Simulation summary

crystal; symmetry; system; theory; result
Pd2In3; P-3m1; -; DFT-LDA; density of states within about 0.2 eV of the Fermi level 0.328 states/eV per atom
Mo3CrN4; P-3m1, No. 164; indium dopant on a chromium site, 1 in 4; BLYP; density of states within about 0.4 eV of the Fermi level 0.483 states/eV per atom
Hf6NiSb2; P31m; Ge substituting for Sb, 1 in 6; GGA-PBE; substitution energy -0.17 eV
TiNbC; P3m1, No. 156; -; GGA-PBEsol; volume 13.2 Å³/atom